Simulation summary

[HSE] Nd2O2Se (P-3m1, trigonal) (remark: 4f levels left out): calculated E_gap = 3.13 eV
[GGA-PBE] Ni4CsS4 (R-3m, rhombohedral), (0001) surface plane, no spin: E_surf = 0.18 J m⁻²